DFT results

1. Cs2LiCrBr6(10-10) surface (P-3m1, trigonal), 12.9 Å thick layer: BLYP electron affinity χ 3.2 eV
2. CsO3Cl(11-20) surface (R3m, rhombohedral), 9.5 Å thick layer: r²SCAN+rVV10 (remark: doubtful: it includes the strain energy of another functional's geometry) surface energy 0.3 J/m^2
3. YZrAs(100) surface (P4/nmm, tetragonal), 6.1 Å thick layer: DFT (r2SCAN) D(E) averaged from about 0.2 eV below to about 0.2 eV above EF 1.008 states/eV per atom
4. Nb2Cr3Co (R-3m, rhombohedral), neutral Co antisite on the Nb site (Co_Nb), supercell size: 24 atoms: DFT (r2SCAN) D(E) averaged from about 0.4 eV below to about 0.4 eV above EF 0.951 states/eV per atom, spin polarization near the Fermi level -5.72 %, total spin magnetic moment of the cell 12.13 Bohr magnetons, largest local magnetic moment (spin contribution) 1.856 Bohr magnetons